Calculated properties

wurtzite AlN in P63mc, Ca on Al's site next to Y on Al's site, charge +1, spin 1, about Cs symmetry, nucleus: N with 4 Al at 1.85 to 1.90 Å, 2.79 Å from the atom with the most spin, mean of 2 alike / HSE06 (remark: the sign means little, as η is near 1) / CQ(¹⁴N): 0.14 MHz / asymmetry parameter of the electric-field-gradient (EFG) tensor: 0.99